Calculated properties

rev-vdW-DF2 predicts that substitutional H at the Ta site 4.2 Å below the Si-terminated TaSi₂(101̄2) surface (H in a side position in the vacancy, including vacancy formation) (remark: this method missed its lab check on pure metals) has a replacement energy of Ta by H, with ½ H₂(g) as the H source and solid Ta as the Ta reservoir of 3.93 eV.
r²SCAN predicts that a Ga atom (bonded to 4 O; 3.13 Å from the defect) at an O vacancy with one H 2.9 Å away (charge -1; as H on metal; the missing O was bonded to 1 In, 1 Ga and 2 Zn; the metals nearest to the vacant site are Ga at 1.7 Å, In at 1.9 Å, Zn at 2.2 Å, Zn at 2.3 Å and In at 3.6 Å) in amorphous phase of In-Ga-Zn-O with 3:2:1 cation stoichiometry (remark: such values missed their lab check; a learned potential made the glass; it may ionize in a larger cell; metals trap two of the electrons, and in HSE06 such forms are almost never as stable as charge +1; the sign means little, as η is near 1) has a gallium-71 quadrupolar coupling C_Q of 15.4 MHz and an asymmetry parameter of the nuclear quadrupole interaction of 0.91.